First-principles data

[HSE06] an O dangling bond (backed by one Ge) near the interface of GeO2 on Ge(111), 5.3 Å into the amorphous GeO2 from interface 2 (remark: one site in one model; one charge is only metastable; this method missed its lab check; includes rebonding): E − E_v of Ge for the vertical 0 → -1 transition = 0.91 eV, E_relax after vertical transition (0 → -1) = 1.51 eV, ΔQ between the relaxed geometries of charge states 0 and -1 = 11.3 amu^½ Å
[HSE06] interstitial H near the Ge(001)/HfO₂ interface, 0.5 Å into the Ge from interface 2, the lower (001) face of Ge against HfO2, bonded to 1 O at charge +1, bonded to 1 O at charge -1 (remark: one site in one model; one charge is only metastable; the H stays a proton, with its electrons on the stack's own atoms; its depth differs with its charge; this method missed its lab check; includes rebonding): E − E_v of Ge for the vertical 0 → -1 transition = 0.28 eV, E_relax after vertical transition (0 → -1) = 1.89 eV, E − E_v of Ge for the vertical -1 → 0 transition = -0.11 eV, ΔQ between the relaxed geometries of charge states 0 and -1 = 12.9 amu^½ Å
[HSE06] vacancy on a Ge site near the interface of pseudomorphic Ge on (001) Si, site with 4 bonded Ge neighbours, 3.6 Å into Ge from interface 1 (remark: one site in one model; this method missed its lab check): E − E_v of Ge for the vertical 0 → -1 transition = 0.18 eV, E_relax after vertical transition (0 → -1) = 0.11 eV, E − E_v of Ge for the vertical -1 → 0 transition = -0.04 eV, E_relax after vertical transition (-1 → 0) = 0.11 eV, ΔQ between the relaxed geometries of charge states 0 and -1 = 3.1 amu^½ Å